Simulation summary

Q: What does GGA-PBEsol give for rhombohedral Ti4NbCN4 (R3m, no. 160)?
A: The cell volume per atom is 9.7 Å³ per atom.

Q: What does HSE06+D3 give for AlS (R-3m)?
A: The computed electronic band gap is 1.94 eV.

Q: What does r²SCAN's bands with HSE06's correction to the gap (with spin-orbit coupling) give for CaCl2-type platinum dioxide (temperature: 600, doping: 21)?
A: The computed Eg with SOC (negative values indicate band overlap) is 2.02 eV.

Q: What does DFT-LDA give for tetragonal TiNb4Al (P4/mmm, no. 123)?
A: The modulus of rigidity is 53 GPa and the Young's modulus E is 144 GPa.

Q: What does strained cells' levels (r²SCAN, without spin-orbit coupling) give for orthorhombic CdAs (Pbca, no. 61) (temperature: 900, bands: hse06, carriers: electrons, doping: 19)?
A: The CBM deformation potential E_def is 3.2 eV.

Task: estimate the r2SCAN meta-GGA result for Cu3Au-type Mn3Sb.
Answer: modulus of rigidity 43 GPa and Young's modulus E 106 GPa

Q: What does HSE06 hybrid DFT give for Cu2CdSiTeSe3 (Cm)?
A: The computed electronic band gap is 1.38 eV.

Task: estimate the r2SCAN meta-GGA result for TlInS2 (P63/mmc).
Answer: crystallographic density Dx 6.57 g/cm^3, E_hull (compound itself excluded from the hull) -19 meV atom⁻¹ and E_coh per atom 3.30 eV per atom